[DFT-r2SCAN] Fe₃Ir₂ [C2/m], dilute Cu impurity: heat of solution of Cu = 0.24 eV, heat of solution of Cu at saturation = 0.24 eV, change of volume by one atom of Cu = 0.1 Å³, excess of the heat at saturation over that from the element = 0.00 eV
[DFT-r2SCAN] Gd8Ga7BO24 [P-1], (1-10) surface (remark: perhaps lowered by a distortion): surface energy = 1.0 J/m²
[r2SCAN+rVV10] LaSc₄Au₅ [P4/mmm], (105) surface plane: surface energy = 1.4 J/m²
[r2SCAN+rVV10] Cu₂HgSiTe₂Se₂ [C2], (210) surface plane: semilocal ionisation energy = 4.92 eV, semilocal electron affinity = 4.69 eV
[DFT-HSE06] Ba₄HfO₆ [R3̄c]: theoretical least direct gap = 4.54 eV
[r2SCANh] Ca₄TiN₄ [P1̄]: magnetic moment = 0.0 μB per atom
[HSE06, as a correction to r2SCAN+rVV10] Te₂SO₇ [Pmn2₁], (010) surface plane: ionisation energy by HSE06 = 9.18 eV, electron affinity by HSE06 = 4.16 eV
[DFT-r2SCAN] half-Heusler DyPdBi (remark: 4f levels left out): theoretical least direct gap = 0.09 eV
[r2SCAN+D4] Nb₂Te [C2/m]: magnetic moment = 0.0 μB per atom
[DFT-r2SCAN] Li4LaPd2 [P42/mnm], (110) surface: surface energy = 0.6 J/m²
[the study of doping limits (r2SCAN+rVV10, against HSE06's band edges)] Bi₂Sn₃Te₆ [R3̄m]: n-type doping limit below the conduction-band bottom = 0.42 eV, p-type doping limit above the valence-band top = -0.19 eV
[r2SCANh] CaCo₄O₈ [C2/m]: formation energy = -1.6 eV per atom
[DFT-r2SCAN] Sc6AsS3 [C2/m]: mean surface energy of the equilibrium shape = 0.778 J/m², share of the equilibrium shape on its main form of face = 67 %, flatness of the equilibrium shape = 1, elongation of the equilibrium shape = 1.02, sphericity of the equilibrium shape = 0.81, formation energy of a 5 nm particle = -1.411 eV per atom
[r2SCAN+rVV10] U2C2Se [C2/c]: magnetic moment = 0.0 μB per atom
[r2SCAN+rVV10] Rh₃SbTe [Pmc2₁]: volume = 19 Å³ per atom
[DFT-r2SCAN] CsCl-type LiAg [Pm3̄m]: formation energy = -0.2 eV per atom